{"compound": "AlN(10-10) with 1 ML NH2 atop surface Al and 1 ML H atop surface N (one per site)", "system": "band of the rock of NH2 bonded to Al (the lower in wavenumber of 2 such; 2 modes per cell) at the reacting site after the step N-H* + HfCl4 → N-HfCl3* + HCl, A_cell = 0.9 nm²", "method": "r²SCAN+rVV10", "remark": "noisy force constants; the product may have lower forms; less sure, as it couples to atoms that were held", "harmonic wavenumber of the band's lowest mode [cm-1]": 681, "harmonic wavenumber of the band's highest mode [cm-1]": 692}
{"compound": "H/Si(110) (H-capped everywhere but the reacting site)", "system": "band of the Si-H stretch of SiH bonded to three Si (4 modes per cell) beside the reacting site before the step SnCl4(g) → SnCl3* + Cl* (at two bonded surface atoms (bare Si and bare Si)), A_cell = 1.3 nm²", "method": "r²SCAN+rVV10", "harmonic wavenumber of the band's lowest mode [cm-1]": 2132, "harmonic wavenumber of the band's highest mode [cm-1]": 2155, "harmonic wavenumber (as seen by a field normal to the surface) [cm-1]": 2145, "harmonic wavenumber (as seen by a field parallel to the surface) [cm-1]": 2140}
{"compound": "amorphous SiO2 slab bearing 4.1 OH per square nanometer of surface", "system": "band of the antisymmetric Si-O stretch of O bonded to two Si (mixed with the Si-O stretch of OH bonded to Si; bend of OH bonded to Si; the lower in wavenumber of 2 such; 2 modes per cell) at the reacting site after the step O-H* + O-Si(nPr)Cl2* → (O)2Si(nPr)Cl* + HCl (earlier: Si(nPr)Cl3 binds at O-H and loses Cl as HCl), A_cell = 1.5 nm²", "method": "r²SCAN+rVV10", "remark": "such values missed their lab check in r2SCAN+rVV10; one small patch, and a learned potential made the glass; the product may have lower forms", "harmonic wavenumber of the band's lowest mode [cm-1]": 944, "harmonic wavenumber of the band's highest mode [cm-1]": 963, "harmonic wavenumber (as seen by a field normal to the surface) [cm-1]": 961, "harmonic wavenumber (as seen by a field parallel to the surface) [cm-1]": 950}
{"compound": "β-Si3N4(0001) with 6.0 NH2/nm² and 6.0 NH/nm²", "system": "band of the scissor of NH2 bonded to Si (5 modes per cell) at the reacting site before the step Ru(dmbd)(CO)3 → Ru(dmbd)(CO)2* + CO (dmbd = 2,3-dimethylbutadiene), A_cell = 1.5 nm²", "method": "r²SCAN+rVV10", "remark": "such values missed their lab check in r2SCAN+rVV10", "harmonic wavenumber of the band's lowest mode [cm-1]": 1522, "harmonic wavenumber of the band's highest mode [cm-1]": 1535, "harmonic wavenumber (as seen by a field normal to the surface) [cm-1]": 1535, "harmonic wavenumber (as seen by a field parallel to the surface) [cm-1]": 1524}